First-principles data

| Crystal | Space group | Case | experimental value | Functional | Remark | Result |
|---|---|---|---|---|---|---|
| LuInO3 | R-3 | (0001) surface, 9.8 Å film | - | GGA-PBEsol | - | electron affinity 1.70 eV |
| ordered ZnSe0.25Te0.75 | P-4m2 | neutral Zn vacancy defect (next to 4 Te), 32-site supercell | - | r2SCAN+D4 | doubtful: the moment doesn't fit the electron count, so bands are partly filled on this k-mesh | calculated largest energy gap near the Fermi level 1.614 eV; calculated electronic gap between occupied and empty levels 0.000 eV |
| Au4PbSiP4 | Amm2 | - | - | GGA-PBE | doubtful: the cell and its end members may not have kept one structure | mixing energy relative to Au2PbP2 and Au2SiP2 in the Cmcm structure -15.05 meV atom⁻¹ |
| lutetium niobium oxide (LuNbO4) | P2/c | (001) surface, slab thickness = 10.5 Å | - | GGA-PBE | doubtful | calculated E_gap 3.28 eV |
| ordered Mo0.75W0.25Se2 | - | sheet | - | Stillinger-Weber (force field) | doubtful: the cell and its end members may not have kept one structure | mixing energy relative to isostructural MoSe2 and WSe2 sheets 0.234 meV atom⁻¹ |
| Janus PtSSe | P3m1 | sheet, 1L | - | SevenNet-l3i5 (machine-learned potential) | doubtful: it includes the strain energy of another functional's geometry | E_form -0.36 eV per atom |
| α-Sr2VO4 | - | (001) surface, slab thickness = 19.1 Å | - | GGA-PBEsol | doubtful: it includes the strain energy of another functional's geometry | specific surface energy 0.69 J m⁻² |
| ordered AgBr0.75Cl0.25 | Pm-3m | - | - | GFN1-xTB (tight binding) | - | bulk modulus K 55 GPa |
| AlBN2 | Cm | Zn at the B position (site 3 of 3), 16.7% Zn doping | - | mBJ | - | max. atomic spin moment m_s 0.267 μ_B |
| Co-Ni-Al compound CoNi2Al3 | P-3m1 | Cu at the Co position, site fraction 1/6 | - | r2SCAN meta-GGA | - | N(E) within ~0.4 eV of E_F 0.516 states/eV per atom |
| Ta-Ti-W compound TaTiW2 | P2/m | Bi at the W position, 6.25% Bi doping | - | GGA-PBEsol | - | length of lattice vector a 2.787 Å; cell length b 4.490 Å; lattice parameter c 5.299 Å; average distance from the dopant site to its 14 nearest neighbors 3.019 Å; atomic volume change ΔΩ/Ω_0 1.576 % |
| PbCdSeTe | R3m | - | - | PET-MAD-S 1.6 (machine-learned potential) | - | bulk modulus K 47 GPa |
| β-Si3N4 | - | (0001) surface, slab thickness = 4.4 Å | Si3N4 (phase not stated): mean surface energy = 1.8 J/m² (clean powder surface) | PW91 | doubtful: it includes the strain energy of another functional's geometry | specific surface energy 2.83 J m⁻² |
| iridium palladium silicide (IrPdSi2) | Pmn21 | (100) surface, slab thickness = 8.7 Å | - | r2SCAN+rVV10 | doubtful: it includes the strain energy of another functional's geometry | specific surface energy 2.29 J m⁻² |
| magnesium mercury zinc telluride (MgHgZnTe3) | P3m1 | (11-20) surface, slab thickness = 4.5 Å | - | GGA-PBEsol | - | nearest-neighbor distance averaged over all atoms 2.652 Å; film thickness (nucleus to nucleus) 2.943 Å; shortest nearest-neighbor distance 2.563 Å |
| Co-Ni-Cu compound CoNiCu | P3m1 | (11-20) surface, slab thickness = 3.7 Å | - | GGA-PBE | - | electron work function 3.98 eV |